Task: estimate the DFT-HSE06 result for an O vacancy near the interface of monoclinic HfO2(001) on amorphous SiO2 (0.7 Å into the monoclinic HfO2 from interface 1) (remark: one site in one model; this method missed its lab check).
Answer: (+2/+1) charge transition level above the VBM of monoclinic HfO<sub>2</sub> 3.91 eV and (+1/0) charge transition level above the VBM of monoclinic HfO<sub>2</sub> 4.51 eV